First-principles data

Crystal  Space group  System  Functional  Remark  Isotropic ⁴³Ca hyperfine coupling a [MHz]  Anisotropic ⁴³Ca hyperfine constant b (A∥ = a + 2b) [MHz]
beta-gallium(III) oxide  -  defect pair of calcium substituting for gallium and an oxygen-site vacancy, charge 0, spin 1/2, on the O site with 3 Ga at a mean 1.91 Å and the Ga site with 6 O at a mean 2.00 Å, about C1 symmetry, nucleus: Ca with 5 O at 2.14 to 2.31 Å, part of the defect, 3.21 Å from the atom with the most spin  r²SCAN on HSE06 geometries  this charge is never the stable one; the isotropic part lacks core polarization  -26.7  -3.15
α-Al2O3  R-3c  Ca on Al's site next to Ge on Al's site, charge +1, spin 1/2, about C1 symmetry, nucleus: Ca with 6 O at 2.06 to 2.37 Å, part of the defect, 4.08 Å from the atom with the most spin  DD-PBE0 on HSE06 geometries  the isotropic part lacks core polarization  -12.8  -3.42
monoclinic HfO2  P21/c  Ca on Hf's site next to interstitial H, charge 0, spin 1/2, about C1 symmetry, nucleus: Ca with 1 H at 2.18 Å and 7 O at 2.21 to 2.48 Å, part of the defect, 2.48 Å from the atom with the most spin  DD-PBE0 on HSE06 geometries  this charge is never the stable one; the isotropic part lacks core polarization  -0.18  -1.22
wurtzite aluminum nitride  -  defect pair of boron substituting for aluminum and calcium substituting for aluminum, charge +1, spin 1, about C1 symmetry, nucleus: Ca with 5 N at 2.18 to 2.92 Å, part of the defect, 2.92 Å from the atom with the most spin  HSE  the isotropic part lacks core polarization  -8.86  -3.36